{"compound": "the gas-phase dissociation AlHF⁺ → AlH⁺ + F", "method": "ωB97M-V//ωB97X-D3(BJ)", "remark": "not checked against measurements", "reaction energy for dissociation at 0 K [eV]": 5.69}
{"compound": "gas-phase dissociation SnCl(OMe)⁺ → SnCl + OCH3⁺ (rearranged)", "method": "ωB97M-V//ωB97X-D3(BJ)", "remark": "not checked against measurements", "reaction energy for dissociation at 0 K [eV]": 1.26}
{"compound": "C2H5⁺ + H dissociation pathway of isolated C2H6⁺", "system": "parent molecule: ethane", "method": "ωB97M-V//ωB97X-D3(BJ)", "remark": "not checked against measurements", "reaction energy for dissociation at 0 K [eV]": 0.96}
{"compound": "gas-phase dissociation SnCl2(py)⁻ → SnCl2⁻ + pyridine", "system": "py: pyridine", "method": "ωB97M-V//ωB97X-D3(BJ)", "remark": "not checked against measurements", "reaction energy for dissociation at 0 K [eV]": 0.42}
{"compound": "the gas-phase dissociation MoBr⁻ → Mo + Br⁻", "method": "ωB97M-V//ωB97X-D3(BJ)", "remark": "not checked against measurements", "reaction energy for dissociation at 0 K [eV]": 1.22}
{"compound": "Sn(GeH3)Cl2⁺ + Cl dissociation pathway of isolated Sn(GeH3)Cl3⁺", "method": "ωB97M-V//ωB97X-D3(BJ)", "remark": "not checked against measurements", "reaction energy for dissociation at 0 K [eV]": 1.40}
{"compound": "dissociation of LaOCl⁻ into LaCl and O⁻ in the gas phase", "method": "ωB97M-V//ωB97X-D3(BJ)", "remark": "not checked against measurements; a ground state's spin is unsure; spin-contaminated", "reaction energy for dissociation at 0 K [eV]": 7.02}
{"compound": "gas-phase dissociation BCpCl2⁺ → BCpCl⁺ + Cl", "method": "ωB97M-V//ωB97X-D3(BJ)", "remark": "not checked against measurements", "reaction energy for dissociation at 0 K [eV]": 1.55}
{"compound": "the gas-phase dissociation SiH2F(NsBu2)⁺ → SiH2F + NsBu2⁺ (rearranged)", "method": "ωB97M-V//ωB97X-D3(BJ)", "remark": "not checked against measurements", "reaction energy for dissociation at 0 K [eV]": 0.74}
{"compound": "gas-phase dissociation ZnMeBr⁻ → ZnBr + CH3⁻", "method": "ωB97M-V//ωB97X-D3(BJ)", "remark": "not checked against measurements", "reaction energy for dissociation at 0 K [eV]": 3.36}
{"compound": "gas-phase dissociation Ir(dmae)2⁻ → Ir(dmae) + dmae⁻", "system": "dmae: 2-dimethylaminoethoxo", "method": "ωB97M-V//ωB97X-D3(BJ)", "remark": "not checked against measurements; more diffuse functions might bind the anion more; the ion is at best metastable", "reaction energy for dissociation at 0 K [eV]": 3.95}
{"compound": "gas-phase dissociation MgH2⁺ (in loosely held pieces) → MgH + H⁺", "method": "ωB97M-V//ωB97X-D3(BJ)", "remark": "not checked against measurements", "reaction energy for dissociation at 0 K [eV]": 9.05}
{"compound": "dissociation of NbF5⁻ into NbF4 and F⁻ in the gas phase", "method": "ωB97M-V//ωB97X-D3(BJ)", "remark": "not checked against measurements", "reaction energy for dissociation at 0 K [eV]": 3.85}
{"compound": "the gas-phase dissociation GeCl3(OH)⁺ → GeCl2(OH) + Cl⁺", "method": "ωB97M-V//ωB97X-D3(BJ)", "remark": "not checked against measurements", "reaction energy for dissociation at 0 K [eV]": 5.63}
{"compound": "SiCl2(O2CH)⁻ formation by gas-phase elimination of atomic Cl from SiCl3(O2CH)⁻", "method": "ωB97M-V//ωB97X-D3(BJ)", "remark": "not checked against measurements", "reaction energy for dissociation at 0 K [eV]": 2.42}
{"compound": "gas-phase dissociation LaCl3(NCMe)⁺ → LaCl3 + MeCN⁺", "system": "NCMe: acetonitrile", "method": "ωB97M-V//ωB97X-D3(BJ)", "remark": "not checked against measurements", "reaction energy for dissociation at 0 K [eV]": 3.65}
{"compound": "gas-phase dissociation Ru(acac)(CO)2⁻ → Ru(CO)2⁻ + acac", "system": "acac: acetylacetonato", "method": "ωB97M-V//ωB97X-D3(BJ)", "remark": "not checked against measurements", "reaction energy for dissociation at 0 K [eV]": 4.96}
{"compound": "gas-phase dissociation IrCp(CNMe)⁻ → IrCp⁻ + CNMe", "system": "CNMe: methyl isocyanide", "method": "ωB97M-V//ωB97X-D3(BJ)", "remark": "not checked against measurements", "reaction energy for dissociation at 0 K [eV]": 2.99}
{"compound": "CF3CFI⁺ + F dissociation pathway of isolated C2F5I⁺", "system": "parent molecule: pentafluoroiodoethane", "method": "ωB97M-V//ωB97X-D3(BJ)", "remark": "not checked against measurements", "reaction energy for dissociation at 0 K [eV]": 3.35}
{"compound": "the gas-phase dissociation C2H4⁺ → C2H3 + H⁺", "system": "parent molecule: ethylene", "method": "ωB97M-V//ωB97X-D3(BJ)", "remark": "not checked against measurements", "reaction energy for dissociation at 0 K [eV]": 7.92}
{"compound": "the gas-phase dissociation CClI⁺ → CCl + I⁺", "method": "ωB97M-V//ωB97X-D3(BJ)", "remark": "not checked against measurements", "reaction energy for dissociation at 0 K [eV]": 3.56}
{"compound": "gas-phase dissociation Ta(OEt)5⁻ → Ta(OEt)4 + OEt⁻", "method": "ωB97M-V//ωB97X-D3(BJ)", "remark": "not checked against measurements; the ion is at best metastable", "reaction energy for dissociation at 0 K [eV]": 2.82}
{"compound": "dissociation of ZrCl4(NH3)⁻ into ZrCl3(NH3) and Cl⁻ in the gas phase", "method": "ωB97M-V//ωB97X-D3(BJ)", "remark": "not checked against measurements", "reaction energy for dissociation at 0 K [eV]": 2.51}
{"compound": "the gas-phase dissociation PMe2(iPr)⁺ → PMe(iPr) + CH3⁺", "method": "ωB97M-V//ωB97X-D3(BJ)", "remark": "not checked against measurements", "reaction energy for dissociation at 0 K [eV]": 5.28}